First-principles data

Hf1 S3 Sn1(010) surface (Pnma), 7.4 Å thick layer | MACE-MPA-0 (machine-learned potential) | surface energy 0.47 J/m²
θ-TaN (P-6m2), (11-20) surface, 5.9 Å film | DFT-PBEsol | surface energy 3.40 J/m²
Sc3In2GaN6 (R3) | MACE-MPA-0 (machine-learned potential) | bulk modulus 116 GPa
Li3AgCl4 (Pm-3m) | DFT-PBEsol | static dielectric constant 21.1
Hf1 N3 Ti1 Zr1 (Imm2) | PET-MAD-S 1.6 (machine-learned potential) | bulk modulus 224 GPa
N2 Nb1 Ta1(010) surface (Pmm2), 7.3 Å thick layer | DFT (r2SCAN) | surface energy 3.30 J/m²
Ge1 Si1 Sn2(11-20) surface (R3m), H-terminated 6.5 Å slab | DFT-PBEsol (remark: doubtful: it includes the strain energy of another functional's geometry) | surface energy relative to the bulk and H2 molecules 0.350 J/m²
KNaH2 (P4/mmm), (110) surface, 12.8 Å film | rSCAN | electron affinity 0.83 eV